According to Ziman's formula (on r2SCAN's electron-phonon coupling, with PBEsol's spin-orbit correction), Zr6PdBi2 (P-62m) has a d ln ρe-ph/dT at T = 300 K (r2SCAN, SOC-corrected where applicable) of 0.353 % per K. At the Ziman's formula (on r2SCAN's electron-phonon coupling, with PBEsol's spin-orbit correction) level, D03 W3Ta shows a d ln ρe-ph/dT at T = 300 K (r2SCAN, SOC-corrected where applicable) of 0.369 % per K. According to Ziman's formula (on r2SCAN's electron-phonon coupling, with PBEsol's spin-orbit correction), Th5As4Te (R-3m, #166) (spin-orbit: if heavy) has a d ln ρe-ph/dT at T = 300 K (r2SCAN, SOC-corrected where applicable) of 0.346 % per K. At the Ziman's formula (on r2SCAN's electron-phonon coupling, with PBEsol's spin-orbit correction) level, Sn4SbTe7 (P-3m1, #164) shows a d ln ρe-ph/dT at T = 300 K (r2SCAN, SOC-corrected where applicable) of 0.340 % per K. According to Ziman's formula (on r2SCAN's electron-phonon coupling, with PBEsol's spin-orbit correction), Sc4BiTe3 (P-6m2, #187) (spin-orbit: if heavy) has a d ln ρe-ph/dT at T = 300 K (r2SCAN, SOC-corrected where applicable) of 0.363 % per K. At the Ziman's formula (on r2SCAN's electron-phonon coupling, with PBEsol's spin-orbit correction) level, Li5Tl2 (R-3m) shows a d ln ρe-ph/dT at T = 300 K (r2SCAN, SOC-corrected where applicable) of 0.362 % per K. At the Ziman's formula (on r2SCAN's electron-phonon coupling, with PBEsol's spin-orbit correction) level, SnMg3Y4 (R-3m, #166) shows a d ln ρe-ph/dT at T = 300 K (r2SCAN, SOC-corrected where applicable) of 0.354 % per K. At the Ziman's formula (on r2SCAN's electron-phonon coupling, with PBEsol's spin-orbit correction) level, W3Mo (Fm-3m) shows a d ln ρe-ph/dT at T = 300 K (r2SCAN, SOC-corrected where applicable) of 0.373 % per K. According to Ziman's formula (on r2SCAN's electron-phonon coupling, with PBEsol's spin-orbit correction), In2IrBa (Cmcm, #63) has a d ln ρe-ph/dT at T = 300 K (r2SCAN, SOC-corrected where applicable) of 0.343 % per K. At the Ziman's formula (on r2SCAN's electron-phonon coupling, with PBEsol's spin-orbit correction) level, Pb3InZr5 (P63/mcm, #193) shows a d ln ρe-ph/dT at T = 300 K (r2SCAN, SOC-corrected where applicable) of 0.351 % per K. According to Ziman's formula (on r2SCAN's electron-phonon coupling, with PBEsol's spin-orbit correction), Hf4C3N (R-3m) has a d ln ρe-ph/dT at T = 300 K (r2SCAN, SOC-corrected where applicable) of 0.489 % per K.